Calculated properties

Formula & Space group & Theory & Computed band gap [eV] \\
\hline
Cs2Zn3Sn2S8 & C2 & HSE06 & 2.6 \\
Li$_3$In$_2$AlTe$_6$ & I-42d & r2SCAN+rVV10 & 2.1 \\
BaLaInTiO$_6$ & R3 & HSE06 & 5.0 \\
CdBe$_4$Te$_5$ & I-4m2 & HSE06 & 2.5 \\
Rb$_2$Ag$_2$Cu$_2$TiWS$_8$ & Pma2 & r2SCAN & 0.0 \\
CdMnTeO$_6$ & P312 & r2SCAN+U & 2.5 \\
PtBaO₃ & C2/m & r2SCAN & 2.2 \\
W$_2$Te$_2$SeS & P2$_1$ & HSE06 & 0.0 \\
Ag$_2$BeGa$_2$O$_5$ & R3m & HSE06 & 2.4 \\
MgRe$_2$N$_4$ & P6$_3$/mmc & HSE06 & 1.0 \\
AuReN2 & P-6m2 & HSE06 & 0.0 \\
MgZnSe$_2$ & Pmn2$_1$ & an optimally tuned hybrid with spin-orbit coupling & 3.8 \\
Ba$_3$Ge$_4$Te & Pnma & HSE06 & 1.6 \\
Mg$_{31}$TiIrV$_{15}$O$_{72}$ & P3 & r2SCAN & 0.8 \\
SrCaAl$_4$Te$_8$ & P422 & HSE06 & 2.1 \\
MgTa$_6$O$_{16}$ & Pm & r2SCAN & 2.6 \\
Rb₄AsBr₃ & P2₁ & HSE06 & 1.5 \\
Nb$_3$WC$_4$ & R-3m & r2SCAN+rVV10 & 0.0 \\
RbZr2N3 & I4/mmm & HSE06 & 2.1 \\
Cr7ThTiSn8As7O48 & C2 & r2SCAN+U & 2.1 \\
Sc$_4$AsSe$_3$ & I4/mmm & r2SCAN+rVV10 & 0.0 \\
BaTh₂Sb₂S & P4/nmm & r2SCAN+rVV10 & 0.0 \\
Ta8Nb8PbSe7 & P4mm & r2SCAN+rVV10 & 0.0 \\
LiZnGa3As4 & P-42m & HSEsol & 1.1 \\
RbAgRh$_2$S$_4$ & P-3m1 & HSE06 & 2.0 \\
GeSi$_6$ & C2 & HSEsol & 1.5 \\
Ca$_2$MgIrO$_6$ & P2$_1$/c & HSE06 & 1.6 \\
Rh$_6$RuTe$_8$ & P-3m1 & r2SCAN+rVV10 & 0.0 \\
HfGeTe & P4/nmm & PBEsol & 0.0 \\
potassium metaarsenate (KAsO$_3$) & P-1 & HSE06 & 5.3 \\
BiSbSiO$_5$ & P2$_1$ & HSE06 & 4.7 \\
InGaTeSe & P-6m2 & HSE06 & 1.1 \\